hexagonal Sc₈PdIn₃ (#186) by r2SCAN meta-GGA → electrons per atom (filled shells, In 5p) 2.9, band centre from the Fermi level (filled shells, In 5p) -2.06 eV
monoclinic CrP₂O₇ (#14) by r2SCAN+U → electrons per atom (filled shells, Cr 3d) 3.9, band centre from the valence band top (filled shells, Cr 3d) -3.23 eV, electrons per atom (filled shells, P 3p) 1.1, band centre from the valence band top (filled shells, P 3p) -5.65 eV, electrons per atom (filled shells, O 2p) 5.0, band centre from the valence band top (filled shells, O 2p) -3.31 eV
orthorhombic RbAgMgS₂ (#67) by r2SCAN+rVV10 → electrons per atom (filled shells, Rb 4p) 6.0, band centre from the valence band top (filled shells, Rb 4p) -10.83 eV, electrons per atom (filled shells, Ag 4d) 9.8, band centre from the valence band top (filled shells, Ag 4d) -3.65 eV, electrons per atom (filled shells, S 3p) 5.2, band centre from the valence band top (filled shells, S 3p) -2.10 eV
Zr5CSb3 (P63/mcm) by r2SCAN meta-GGA → electrons per atom (filled shells, Zr 4d) 3.2, band centre from the Fermi level (filled shells, Zr 4d) -2.63 eV, electrons per atom (filled shells, C 2p) 3.3, band centre from the Fermi level (filled shells, C 2p) -3.42 eV, electrons per atom (filled shells, Sb 5s) 1.5, band centre from the Fermi level (filled shells, Sb 5s) -10.63 eV